DFT results

Crystal & Symmetry & System & Functional & Result \\
\hline
TaNi3 & P63/mmc & (0001) surface, 8.5 Å film & r²SCAN & mean nearest-neighbor separation 2.503 Å; slab thickness between the outermost nuclei 6.300 Å; smallest interatomic separation 2.489 Å \\
CsLiPbSe2 & C2/m & (010) surface, 9.0 Å film & HSE06 & computed smallest direct gap 2.639 eV \\
tetragonal Ni₅Ga₂Sb & I4/mmm, No. 139 & neutral Ga antisite on the Sb site, 32-atom simulation cell & r²SCAN & average nearest-neighbor outward relaxation at the defect site -0.048 Å; maximum host-atom displacement 0.058 Å \\
monoclinic zinc diarsenide & - & Sb-for-Zn substitution (site 2 of 2), sublattice concentration 1/8 & HSE06 & computed occupied-unoccupied gap 0.000 eV \\